Simulation summary

Compound	Symmetry	Method	Remark	Result	measured
Cu4FeGa3Rh2O11	P3m1	r2SCAN+U, by a search for non-collinear orders	-	M_tot (noncollinear) 0.00 μB per formula unit	-
InMo6O6	P-31m	r²SCAN	-	atomic volume 14.8 Å^3/atom	-
BiCo2GaO5	Pca21	r2SCAN+U+rVV10	-	calculated band gap 1.60 eV	-
Pb2TiO3	P-3	r2SCAN+U+rVV10	-	atomic volume 18.2 Å^3/atom	-
As2Se3	R-3m	r2SCAN+rVV10	-	magnetic moment per atom 0.00 Bohr magnetons per atom	-
Ni3NbO6	C2	r2SCAN+U	-	atomic volume 11.2 Å^3/atom	-
RaBiO3	R3	HSE06	-	calculated band gap 2.70 eV	-
Sc2WO5	Pbca	r²SCAN	-	ΔE_f -3.14 eV atom⁻¹	-
Sc4Nb2C3O3	P-3m1	r²SCAN	-	ΔE_f -2.01 eV atom⁻¹	-
Na4NbO5	P-1	r²SCAN	the magnetic order is undecided	maximum local magnetic moment 0.57 μB; saturation magnetisation μ_0M_s 0.09 T; energetic preference for ferromagnetism over the lowest-lying alternative ordering 0.0 meV per magnetic atom	-
K18BiP5	Cm	HSE06	-	calculated band gap 0.79 eV	-
BaMnSc2S5	Cmcm	r²SCAN	-	maximum local magnetic moment 3.90 μB; saturation magnetisation μ_0M_s 0.00 T; energetic preference for ferromagnetism over the lowest-lying alternative ordering -82 meV per magnetic atom	-
Ba2Ru3O8	C2/m	a test of r2SCAN's magnetic order (no splitting calculated)	not an altermagnet	mean altermagnetic spin-splitting energy calculated with the HSE06 hybrid functional 0.000 eV	-
Cu5Se3	Pmmn	HSE06+D3	-	mass per unit volume 7.05 g cm⁻³	-
Hg3Ti6N5	P63/mmc	r²SCAN	-	magnetic moment per atom 0.00 Bohr magnetons per atom	-
KMo3Si2O9	Ama2	r²SCAN	-	ΔE_f -2.33 eV atom⁻¹	-
Cs2RbScF6	Fm-3m	HSE06	-	calculated E_g^dir 8.82 eV	-
8H-SiC	-	r2SCANh	-	calculated band gap 2.71 eV	band gap 2.86 eV (8H, indirect, exciton gap)
BiSi2Se6	P21/c	r2SCAN+rVV10	-	magnetic moment per atom 0.00 Bohr magnetons per atom	-
Li2GeIrO6	R3	r²SCAN	-	shear modulus G 103 GPa; Young's modulus of elasticity 257 GPa	-
Ca2NiAg	Pmma	r²SCAN	-	ΔE_f -0.16 eV atom⁻¹	-
La2BiS5	P21	r2SCAN+rVV10	-	mass per unit volume 5.65 g cm⁻³; energy above the convex hull of competing phases 52 meV/atom; cohesive energy per atom 5.01 eV atom⁻¹	-
CaAlO2	Imma	r²SCAN	-	magnetic moment per atom 0.00 Bohr magnetons per atom	-
BaNb2Co2As4	Imma	r2SCAN+rVV10	-	magnetic moment per atom 0.00 Bohr magnetons per atom	-